{"compound": "W (110), bare", "system": "reaction Hf(NMe2)4 → Hf(NMe2)3* + NMe2* (Hf(NMe2)4 = tetrakis(dimethylamido)hafnium) at a full inhibitor layer of dichlorodimethylsilane (bound by SiMe2Cl2 → SiC2H6* + 2 Cl*; 2.0 per nm²), A = 1.48 nm² per cell", "method": "r2SCAN+rVV10", "remark": "the inhibitors move aside, over an unknown barrier", "reacting Hf-N distance at the transition state [Å]": 2.58, "reacting N-W distance at the transition state [Å]": 2.20}